First-principles data

| Formula | Space group | System | Method | Result |
|---|---|---|---|---|
| monoclinic hafnia | P21/c, #14 | F_O–Nb_Hf pair, charge 0, spin 1, on the O site with 3 Hf at a mean 2.08 Å, about C1 symmetry, nucleus: O with 3 Hf at 2.12 to 2.22 Å and 1 Nb at 2.17 Å, 2.17 Å from the atom with the most spin | PBEsol on HSE06 geometries | isotropic ¹⁷O hyperfine constant A_iso 2.79 MHz; A_dip(¹⁷O) (A∥ = A_iso + 2A_dip) 1.53 MHz; ¹⁷O quadrupole coupling constant -1.46 MHz; integrated spin magnetization in the atom's Voronoi volume 0.062 electrons |
| α-aluminum oxide | - | Ca_Al–Cu_i pair, charge +1, spin 1/2, about C1 symmetry, nucleus: O with 4 Al at 1.89 to 2.09 Å and 1 Cu at 2.03 Å, 2.03 Å from the atom with the most spin | DFT-HSE06 | isotropic ¹⁷O hyperfine constant A_iso -10.9 MHz; A_dip(¹⁷O) (A∥ = A_iso + 2A_dip) -6.18 MHz; ¹⁷O quadrupole coupling constant 2.48 MHz; electric field gradient asymmetry parameter 0.32; integrated spin magnetization in the atom's Voronoi volume 0.027 electrons; integrated s spin density inside the atomic PAW sphere 0.001 electrons |
| monoclinic zirconium dioxide | P21/c, #14 | point defect Nb_Zr, charge 0, spin 1/2, about C1 symmetry, nucleus: O with 1 Nb at 2.05 Å and 2 Zr at 2.05 to 2.17 Å, 2.05 Å from the atom with the most spin | PBEsol on HSE06 geometries | isotropic ¹⁷O hyperfine constant A_iso 3.65 MHz; A_dip(¹⁷O) (A∥ = A_iso + 2A_dip) -3.02 MHz; ¹⁷O quadrupole coupling constant -1.18 MHz; integrated spin magnetization in the atom's Voronoi volume 0.031 electrons |